PBEsol gives Hf2PbGeO8 (Cmm2, No. 35) a formation energy from the elements of -2.3 eV/atom.
HSE06 gives ordered K0.5Cs0.5AlSi (P4mm, No. 99) (remark: doubtful: it includes the strain energy of another functional's geometry) a formation energy from the elements of -0.1 eV/atom.